Compound & Symmetry & Case & Method & Remark & Result & experiment \\
\hline
Se1 Te1 W1 & P$\bar{3}$m1, #164 & P$\bar{3}$m1 chemical order, 14% hetero-pairs & DFT (r2SCAN) & doubtful: it includes the strain energy of another functional's geometry & ΔE$_f$ -0.30 eV atom⁻¹ & - \\
ordered GaTe$_{0.5}$Se$_{0.5}$ & - & free-standing 2D crystal, strained +1% along both in-plane axes & DFT (LDA) & doubtful & EA 4.63 eV & - \\
ordered CdZr$_{0.5}$Ti$_{0.5}$O$_3$ & P4/mmm, #123 & - & DFT (LDA) & doubtful: it includes the strain energy of another functional's geometry & ΔE$_f$ -2.56 eV atom⁻¹ & - \\
rutile SnO2 & P42/mnm & - & MS2 & without LO-TO splitting & highest phonon wavenumber at q = 0 (without LO–TO splitting) 761 cm⁻¹ & highest zone-centre phonon 782 cm⁻¹ (rutile, single crystal, B2g) \\